Simulation summary

We ran RPBE ΔSCF on r2SCAN+rVV10 geometries on a Cl atom (bonded to 3 Mo of the surface; one of 2 alike) of reacted Si2Cl6 (split into Cl4Si2 (on O) and 2 × Cl (on Mo)) on Mo(110), with half a layer of O in threefold hollows (2×1) (coverage 0.89 per nm²) (remark: its lab check passed, but had no case like this; other products may be lower) and found that its BE(Cl 2p3/2) relative to the Fermi edge with single-line experimental calibration is 198.90 eV.
When a Cl atom (in Cl3OW; bonded to W) of reacted WOCl4 (split into Cl3OW (on Al and Ru) and Cl (on Al and Ru)) on bare (110) face of RuAl (surface concentration Γ = 1.00 nm⁻²) is calculated with PBEsol ΔSCF on r2SCAN+rVV10 geometries (remark: its lab check passed, but had no case like this; other products may be lower), the BE(Cl 2p3/2) relative to the Fermi edge with single-line experimental calibration is 198.63 eV.
When a Cl atom (bonded to 3 Ru of the surface; one of 2 alike) of reacted GeCl4 (split into Cl2Ge (on O and Ru) and 2 × Cl (on Ru)) on Ru(0001)-p(2×2)-O (θ = 1/4, hcp sites) (surface concentration Γ = 0.99 nm⁻²) is calculated with PBEsol ΔSCF on r2SCAN+rVV10 geometries (remark: its lab check passed, but had no case like this; other products may be lower), the BE(Cl 2p3/2) relative to the Fermi edge with single-line experimental calibration is 198.59 eV.
When a Cl atom (in Cl5Si2; bonded to Si; one of 5 alike) of the adsorbed product of the step O-H* + Si2Cl6 → O-Si(SiCl3)Cl2* + HCl (SiCl3 = trichlorosilyl) on amorphous SiO₂ surface with OH at an areal density of 4.1 nm⁻² (surface concentration Γ = 0.69 nm⁻²) is calculated with PBEsol ΔSCF on r2SCAN+rVV10 geometries (remark: its lab check passed, but had no case like this; one small patch, and a learned potential made the glass; the surface is metastable, as it has a lower form; the product may have lower forms), the Cl 2p3/2 binding energy (referenced to the vacuum level of the adsorbate-free surface, calibrated to one measured line) is 205.77 eV.
When a Cl atom (bonded to Zr, and to Al of the surface; one of 4 alike) of intact adsorbed ZrCl4 on bare NiAl(110) (coverage 1.08 per nm²) is calculated with PBEsol ΔSCF on r2SCAN+rVV10 geometries (remark: its lab check passed, but had no case like this), the BE(Cl 2p3/2) relative to the Fermi edge with single-line experimental calibration is 198.79 eV.
We ran PBEsol ΔSCF on r2SCAN+rVV10 geometries on a Cl atom (in ClH2Si; bonded to Si; accepting 3 H bonds from N) of the adsorbed product of the step N-H* + SiH2Cl2 → N-SiH2Cl* + HCl on AlN(101̄0) with one NH₂ adsorbed at each top-layer Al site and one H at each top-layer N site (surface concentration Γ = 1.08 nm⁻²) (remark: its lab check passed, but had no case like this; the product may have lower forms) and found that its Cl 2p3/2 binding energy (referenced to the vacuum level of the adsorbate-free surface, calibrated to one measured line) is 201.76 eV.
We ran r2SCAN ΔSCF on r2SCAN+rVV10 geometries on a Cl atom (in C3H7Cl2Si; bonded to Si; accepting an H bond from O) of reacted Si(nPr)Cl3 (split into C3H7Cl2Si (on Hf and O) and Cl (on Hf)) on (1̄11)-oriented monoclinic HfO₂ after surface hydroxylation (2.3 × 10¹⁴ terminal and 2.3 × 10¹⁴ bridging OH groups/cm²) (surface concentration Γ = 0.76 nm⁻²) (remark: its lab check passed, but had no case like this; other products may be lower) and found that its Cl 2p3/2 binding energy (referenced to the vacuum level of the adsorbate-free surface, calibrated to one measured line) is 205.11 eV.
We ran RPBE ΔSCF on r2SCAN+rVV10 geometries on a Cl atom (in Cl2MoO; bonded to Mo; one of 2 alike) of the adsorbed product of the step MoO2Cl2 → MoOCl2* + O* on bare Pt(111) surface (surface concentration Γ = 0.94 nm⁻²) (remark: its lab check passed, but had no case like this; the program warned about the relaxation's electronic state; the product may have lower forms) and found that its BE(Cl 2p3/2) relative to the Fermi edge with single-line experimental calibration is 197.95 eV.